Simulation summary

Formula  Space group  System  Method  Remark  Defect formation energy [eV]
Y3ScIn4  No. 123  neutral In-on-Y antisite defect (InY) (8-fold site), 32-atom cell, from the pure elements  HSE06  doubtful: it includes the strain energy of another functional's geometry  1.2
KNaLi2S2  P4mm  neutral S vacancy (site 2 of 2), 24-atom cell, from the pure elements  AM05  doubtful: it includes the strain energy of another functional's geometry  4.7
Ti3Hf2C2N3  No. 44  neutral Hf-on-Ti antisite defect (HfTi) (site 1 of 3), 50-atom cell, from the pure elements  HSE06  doubtful: it includes the strain energy of another functional's geometry  -0.2
ordered Hg0.25Zn0.75S0.625Se0.375  No. 160  neutral Se-on-S antisite defect (SeS) (site 1 of 5), 48-atom cell, from the pure elements  HSE06  -  0.0
Ir  C2/m  neutral Ir vacancy (site 1 of 2), 27-atom cell, from the pure elements  GAM  doubtful: it includes the strain energy of another functional's geometry  2.5
ZrCr2Al4  No. 139  neutral Al-on-Cr antisite defect (AlCr), 28-atom cell, from the pure elements  PBEsol  -  0.0
CsTe2O6  No. 227  neutral interstitial Xe (Xe_i), 36-atom cell, from the pure elements  PBEsol  -  3.8
CaAl3Ge  P1  neutral Al vacancy (site 1 of 3), 25-atom cell, from the pure elements  optB88-vdW  doubtful: it includes the strain energy of another functional's geometry  -0.2
YHf2Rh3  No. 123  neutral missing Y atom (VY), 24-atom cell, from the pure elements  PET-MAD-S 1.6 (machine-learned potential)  -  2.7
Cd3Zn2Se4Te  Imm2  neutral Te-on-Cd antisite (next to 2 Se and 2 Te), 30-atom cell, from the pure elements  r2SCAN  -  2.7
CuZn2GaSe4  No. 160  neutral missing Zn atom (VZn) (site 1 of 2), 32-atom cell, from the pure elements  PBEsol  -  1.7
Y2Rh5P2  No. 123  neutral missing P atom (VP), 36-atom cell, from the pure elements  HSE06  doubtful: it includes the strain energy of another functional's geometry  4.5
TeI4  P-1  neutral I vacancy (site 4 of 4), 30-atom cell, I-rich  optB88-vdW  doubtful: it includes the strain energy of another functional's geometry  1.8
Mg14GaSn  P-6m2  neutral Ga-on-Mg antisite (next to 12 Mg), 32-atom cell, from the pure elements  HSE06  doubtful: it includes the strain energy of another functional's geometry  -0.4
Hf5NiSb3  No. 193  neutral missing Ni atom (VNi), 36-atom cell, from the pure elements  r2SCAN  -  1.1
Cs2RuCl2Br4  No. 139  neutral missing Ru atom (VRu), 36-atom cell, from the pure elements  r2SCAN  doubtful: it includes the strain energy of another functional's geometry  4.9
MgPt6Sn  No. 123  neutral missing Sn atom (VSn), 32-atom cell, from the pure elements  PBEsol  -  3.0
V3Ru  No. 225  neutral missing Ru atom (Va_Ru), 32-atom cell, Ru-rich  MS0  doubtful: it includes the strain energy of another functional's geometry  4.9
In2Ga4P5Sb  No. 8  neutral missing In atom (VIn) (next to 4 P), 36-atom cell, from the pure elements  r2SCAN  doubtful: it includes the strain energy of another functional's geometry  4.0
Cs2TaBr6  Fm-3m  neutral Cs vacancy, 36-atom cell, from the pure elements  LDA  doubtful: it includes the strain energy of another functional's geometry  3.2
Hf6CN2  P-31m  neutral N vacancy, 27-atom cell, from the pure elements  r2SCAN  doubtful  4.5
TiV2WSi8  P2  neutral V vacancy (10-fold site), 36-atom cell, from the pure elements  r2SCAN+SOC  -  3.3
spinel HgIn2S4  -  neutral S-on-Hg antisite defect (SHg), 28-atom cell, from the pure elements  r2SCAN  -  2.0
ZrAuZn4  No. 191  neutral missing Zr atom (VZr), 36-atom cell, from the pure elements  HSE06  doubtful: it includes the strain energy of another functional's geometry  2.1
HfNbRh6  No. 123  neutral missing Hf atom (VHf), 32-atom cell, from the pure elements  PET-OMat-S (machine-learned potential)  -  5.3
Cs2SrMnBr6  No. 164  neutral missing Cs atom (VCs), 30-atom cell, from the pure elements  r2SCAN  -  4.5
In6ReO12  No. 148  neutral O self-interstitial (O_i), 38-atom cell, from the pure elements  PBEsol  -  -0.8
Al3B2As5  No. 8  neutral missing B atom (VB), 30-atom cell, from the pure elements  PBEsol  -  1.4
La3Al2I2  No. 2  neutral missing Al atom (VAl) (9-fold site), 28-atom cell, from the pure elements  PBEsol  -  2.3
Ti6GaSn2  No. 157  neutral interstitial H (H_i), 27-atom cell, from the pure elements  PBEsol  -  -0.8
SrAu3Ag2  No. 191  neutral Ag-on-Au antisite defect (AgAu), 36-atom cell, from the pure elements  SOGGA  -  0.3
MnCo2Al3  No. 123  neutral Al-on-Mn antisite defect (AlMn), 24-atom cell, from the pure elements  PBEsol  -  0.8